Hf<sub>3</sub>Sn<sub>2</sub>S<sub>3</sub>Se<sub>7</sub> (P3m1, #156), neutral S on the Sn site (site 2 of 2), 45-atom cell | BEEF-vdW | theoretical largest spacing between adjacent energy levels near the Fermi level 0.752 eV | theoretical HOMO-LUMO energy gap ΔE<sub>HL</sub> 0.752 eV